Formula  Symmetry  Case  Functional  Theoretical band gap [eV]
Hf4In2BN  P-3m1, No. 164  (10-10) surface plane, 11.5 Å film  GGA-PBEsol  0.00